[HSE06-D3(BJ)//r²SCAN+rVV10] hydroxylated α-cristobalite SiO2(101) (4.9 OH/nm², single silanols), etch step (*O)2SiF2 + COF2(g) → (*O)SiF3 + *OCOF (COF2 breaking the Si-O back bond; once the site has reacted with 1 HF), periodic slab with a lateral area of 1.63 nm² (remark: r2SCAN+rVV10 missed its lab check on barriers): activation barrier relative to the adsorbed reactants = 2.24 eV, transition-state energy minus the sum of the isolated reactant energies = 1.83 eV, backward activation energy Ea,b = 1.94 eV
[HSE06-D3(BJ)//r²SCAN+rVV10] Si(100) 2×1 with both atoms of every dimer bearing one H, etch step (*Si)2Si(OH)2 + H2O(g) + H2O(g) → (*Si)Si(OH)3 + *SiH + H2O(g) (H2O breaking the Si-Si back bond, with a second H2O as the proton's relay; once the site has reacted with 1 H2O), lateral cell area of 1.18 nm² (remark: r2SCAN+rVV10 missed its lab check on barriers): activation barrier relative to the adsorbed state = 1.47 eV, relative energy of the transition state, with the separated reactants as zero = 0.46 eV, reverse barrier height referenced to the adsorbed products = 1.42 eV
[RPBE//r²SCAN+rVV10] bare TiN(100), reaction Mo(NMe2)4 → C8H23MoN4* + H* (by C-H scission, on the surface's metal atoms; Mo(NMe2)4 = tetrakis(dimethylamido)molybdenum), 1.16 nm² cell (remark: r2SCAN+rVV10 missed its lab check on barriers; crowded by its periodic images; the path was followed in a higher electronic state): activation energy from the adsorbed state = 0.29 eV, transition-state level, with the zero of energy at the separated reactants = 1.02 eV
[HSE06-D3(BJ)//r²SCAN+rVV10] adsorbate-free GaAs(001)-β2(2×4), reaction AsH2C(CH3)3(g) → AsHC(CH3)3* + H* (dissociative adsorption; AsHC(CH3)3 goes to the Ga atom and H to the As atom) at a threefold atom at the trench's edge and the dimer atom that it bears (bare Ga and bare As), 2.55 nm² slab cell (remark: r2SCAN+rVV10 missed its lab check on barriers): activation barrier relative to the adsorbed state = 1.17 eV, ΔE‡ measured from the infinitely separated reactants = -0.27 eV, ΔE‡_rev = 0.91 eV
[RPBE//r²SCAN+rVV10] Ru(0001) with a terrace F density of 1.0 per nm², etch step *RuF4 + *F → RuF5(g) (the Ru is an adatom, and takes F from the terrace), lateral cell area of 1.01 nm² (remark: not checked against measurements; its electronic state is in doubt; other bonds change too): activation energy = 0.83 eV
[rev-vdW-DF2//r²SCAN+rVV10] AlN(0001), with NH2 on three in four of the top Al atoms and NH3 on the rest, carrying the product of Mo(CO)6 → Mo(CO)5* + CO, reaction Mo(CO)5* + H2 → Mo(CO)4(H2)* + CO, lateral cell area: 1.00 nm² (remark: not checked against measurements; a lower path may exist; the ligand could probably leave far faster unaided; the polar slab has an unscreened field; the saddle may be that of another motion): activation energy from the adsorbed state = 1.44 eV, transition-state level, with the zero of energy at the separated reactants = 1.35 eV
[RPBE//r²SCAN+rVV10] bare Mo(110), reaction C4H7O* + H2O → butanal + OH* at a full inhibitor layer of butanal (bound by butanal → C4H7O* + ½ H2; 5.9 per nm²), 1.54 nm² cell (remark: r2SCAN+rVV10 missed its lab check on layers' densities and losses; a higher saddle may lie on the way; the reference surface relaxed to a lower form): activation energy from the adsorbed state = 0.73 eV, transition-state level, with the zero of energy at the separated reactants = 1.27 eV
[rev-vdW-DF2//r²SCAN+rVV10] otherwise H-terminated 4H-SiC(0001) with bilayer steps, reaction SiH2Cl* + H* → SiH2* + HCl(g) (elimination from an adsorbed fragment; the group's Cl leaves with the other site's H, and its Si atom bonds to that site) at an atom of a step's edge and a top atom bonded to it (C-SiH2Cl and Si-H), 2.62 nm² slab cell (remark: not checked against measurements): activation barrier from the start of the path = 2.68 eV, Eb,rev referenced to the adsorbed products = 0.33 eV
[ωB97M-V//r²SCAN+rVV10] hydroxylated β-Ga2O3(010) surface (5.8 terminal OH nm⁻², 5.8 bridging OH nm⁻²), reaction (O)2GaEt* + H2O → (O)2Ga(OH)* + C2H6 (co-reactant's ligand exchange; following O-H* + GaEt3 → O-GaEt2* + C2H6 and then O-H* + O-GaEt2* → (O)2GaEt* + C2H6; the grafted Ga is bonded to two O and two OH of the surface), 1.37 nm² slab cell (remark: r2SCAN+rVV10 missed its lab check on barriers; a higher saddle may lie on the way; the barrier may be largely the molecule's release from another site): activation barrier relative to the adsorbed state = 1.50 eV, ΔE‡ measured from the infinitely separated reactants = 0.37 eV, Eb,rev referenced to the adsorbed products = 1.20 eV
[HSE06-D3(BJ)//r²SCAN+rVV10] Si(001)-(2×1):Cl with a single P atom directly beneath the reaction site, reaction H(g) + Cl* → HCl(g) (abstraction by a radical) at a surface Si atom, 2.36 nm² slab cell (remark: r2SCAN+rVV10 missed its lab check on barriers; its electronic state is in doubt): activation barrier relative to the adsorbed state = 0.36 eV, ΔE‡ measured from the infinitely separated reactants = 0.35 eV, Eb,rev referenced to the adsorbed products = 1.76 eV, overall energy barrier including desorption (largest rise from any state to a later one) = 0.36 eV
[rev-vdW-DF2//r²SCAN+rVV10] hydroxylated α-Al2O3(0001), with 15.3 bridging OH per nm², reaction O-H* + (O)2MoCl3* → (O)3MoCl2* + HCl (later ligand exchange; following O-H* + MoCl5 → O-MoCl4* + HCl and then O-H* + O-MoCl4* → (O)2MoCl3* + HCl; the grafted Mo is bonded to two O and one OH of the surface), 1.37 nm² cell (remark: r2SCAN+rVV10 missed its lab check on barriers; a higher saddle may lie on the way): Ea (relative to an intermediate) = 0.77 eV, reverse barrier height with respect to an intermediate = 0.50 eV, overall energy barrier including desorption (largest rise from any state to a later one) = 0.92 eV
[HSE06-D3(BJ)//r²SCAN+rVV10 with a CCSD(T) cluster correction] β-Si3N4(0001) (NH2: 6.0 nm⁻², NH: 6.0 nm⁻²), etch step (*N)2(*NH)SiF + HF(g) → (*N)2SiF2···*NH2 (HF adding across the Si-N back bond (to *NH); biaxially strained by +2%), periodic slab with a lateral area of 1.56 nm² (remark: r2SCAN+rVV10 missed its lab check on barriers): activation barrier relative to the adsorbed reactants = 1.22 eV, transition-state energy minus the sum of the isolated reactant energies = 0.78 eV, backward activation energy Ea,b = 0.51 eV
[rev-vdW-DF2 on r²SCAN+rVV10 geometries] SiCO glass without hydrogen (carbon content 9 at.%, represented by Si42C10O64), reaction Si-O + NH3 → Si-NH2 + H-O of one molecule with one Si-O bond, average of 3 typical bonds (remark: barely checked against measurements; the glass is a bond-switching model; probably about 0.2 eV too low, to judge by coupled cluster on molecules; at some sites the attacked bond doesn't fully break; at some sites it includes the molecule's move from another atom, where it may react more easily): E_act with respect to the molecule's most favorable state next to the bond = 2.02 eV
[r²SCAN+rVV10] Ge(100)-2×1 with the dangling bond of every dimer atom saturated by one Cl, etch step (*Ge)2(*GeCl)GeCl + MeOH(g) → (*Ge)2(*GeCl)Ge(OCH3) + HCl(g) (MeOH replacing Cl), periodic slab with a lateral area of 1.28 nm² (remark: this method missed its lab check on barriers; the saddle may be that of another motion): activation barrier relative to the adsorbed reactants = 0.70 eV, transition-state energy minus the sum of the isolated reactant energies = 0.30 eV, reverse activation barrier with respect to the adsorbed final state = 0.13 eV, overall energy barrier (largest increase from any state to a subsequent one, including desorption) = 0.84 eV
[rev-vdW-DF2 on r²SCAN+rVV10 geometries] a-Ta3N5, reaction Ta-N + H2O → Ta-OH + H-N of one molecule with one Ta-N bond, at the bond giving the lowest saddle point located (remark: barely checked against measurements; a learned potential made the glass; probably about 0.2 eV too low, to judge by coupled cluster on molecules; the search is unsure in glasses with a metal; the molecule may have easier ways to react; the attacked bond doesn't fully break): E_act with respect to the molecule's most favorable state next to the bond = 0.05 eV
[rev-vdW-DF2//r²SCAN+rVV10] clean Si(001)-(2×1) with one Ge atom in the nearest equivalent top-layer site not bonded to the reaction site, reaction SiH3CH3(g) → SiH2CH3* + H* (dissociative adsorption) at the two atoms of one dimer (bare Si and bare Si), 2.36 nm² slab cell (remark: r2SCAN+rVV10 missed its lab check on barriers): activation barrier relative to the adsorbed state = 0.42 eV, ΔE‡ measured from the infinitely separated reactants = -0.18 eV, ΔE‡_rev = 1.92 eV, effective energy barrier (largest climb from any state to any later state on the path) = 0.42 eV
[RPBE//r²SCAN+rVV10] bare Pt(111), reaction Mo(CO)6 → Mo(CO)5* + CO* (dissociative adsorption), 1.07 nm² cell (remark: r2SCAN+rVV10 missed its lab check on barriers; its electronic state is in doubt): activation barrier relative to the adsorbed state = 0.08 eV, ΔE‡ measured from the infinitely separated reactants = -0.13 eV, ΔE‡_rev = 0.85 eV
[optB88-vdW//r²SCAN+rVV10] bare W(110), reaction Hf(NMe2)4 → Hf(NMe2)3* + NMe2* (Hf(NMe2)4 = tetrakis(dimethylamido)hafnium) at a full inhibitor layer of ethanol (bound by EtOH → C2H5O* + ½ H2; 6.7 per nm²), less one molecule per cell,, 1.48 nm² cell (remark: not checked against measurements; from a constrained structure, not a true saddle; its electronic state is in doubt; the reference layer relaxed to a lower form): activation energy from the adsorbed state = 3.10 eV
[optB88-vdW//r²SCAN+rVV10] clean (111) surface of copper, reaction HexSH → SH* + C6H13* (HexSH = hexanethiol), lateral cell area: 0.88 nm² (remark: r2SCAN+rVV10 missed its lab check on barriers; crowded by its periodic images): activation energy from the adsorbed state = 1.05 eV, transition-state level, with the zero of energy at the separated reactants = -0.17 eV
[HSE06-D3(BJ)//r²SCAN+rVV10] hydroxylated HfO2 (monoclinic) (001), 7.6 bridging OH/nm^2, reaction O-H* + ZnEt2 → O-ZnEt* + C2H6 (first ligand exchange), 1.06 nm² slab cell (remark: r2SCAN+rVV10 missed its lab check on barriers): activation barrier relative to the adsorbed state = 0.59 eV, ΔE‡ measured from the infinitely separated reactants = -0.61 eV, Eb,rev referenced to the adsorbed products = 1.90 eV, overall energy barrier including desorption (largest rise from any state to a later one) = 0.59 eV
[rev-vdW-DF2 on r²SCAN+rVV10 geometries] a-Na2Si2O5, reaction Si-O + H2O → Si-OH + H-O of one molecule with one Si-O bond, scission of one typical 1.63 Å bond, first shell of attacked Si: 4 O, of departing O: 2 Si + 1 Na, O-centered angles involving this bond 117° and 122° (remark: barely checked against measurements; a learned potential made the glass; other bonds change too; probably about 0.2 eV too low, to judge by coupled cluster on molecules; the search is unsure in glasses with a metal; the highest of 2 saddles; includes the molecule's move from another atom, where it may react more easily; a higher saddle may lie on the way): E_act with respect to the molecule's most favorable state next to the bond = 2.11 eV
[rev-vdW-DF2//r²SCAN+rVV10] hydroxylated ZrO2 (monoclinic) (-111), 4.5 bridging OH/nm^2, reaction O-H* + MoO2Cl2 → O-MoO2Cl* + HCl (first ligand exchange), 1.33 nm² slab cell (remark: r2SCAN+rVV10 missed its lab check on barriers): activation barrier relative to the adsorbed state = 0.45 eV, ΔE‡ measured from the infinitely separated reactants = -1.69 eV, Eb,rev referenced to the adsorbed products = 0.33 eV, overall energy barrier including desorption (largest rise from any state to a later one) = 0.47 eV
[HSE06-D3(BJ)//r²SCAN+rVV10] Si2N2O (amorphous, surface groups per nm²: 1.7 NH2, 3.4 OH, 3.4 NH), etch step (*NH)(*O)SiF2 + HCl(g) → (*O)SiClF2···*NH2 (HCl adding across the Si-N back bond; once the site has reacted with 1 HF), at the Si initially coordinated to two F (1.58, 1.60 Å), one O (1.62 Å) and one N (1.68 Å), 1.18 nm² surface cell (remark: r2SCAN+rVV10 missed its lab check on barriers; a higher saddle may lie on the way; a lower path may exist; its edge-sharing tetrahedra may be unusually reactive; one patch of a glass that a learned potential made; one site of one small amorphous model; other bonds change too; the saddle covers only a later part of the step; the surface is metastable, as it has a lower form): energy barrier measured from the path's initial state = 0.70 eV, transition-state energy minus the sum of the isolated reactant energies = -0.15 eV
[rev-vdW-DF2//r²SCAN+rVV10] bare GaN(10-10), etch step CH3Cl(g) → CH3 (on 1 N) + Cl (on 1 Ga) (CH3Cl breaking its C-Cl bond), 0.99 nm² cell (remark: not checked against measurements): activation barrier relative to the adsorbed reactants = 1.33 eV, transition-state energy minus the sum of the isolated reactant energies = 0.59 eV, backward activation energy Ea,b = 2.89 eV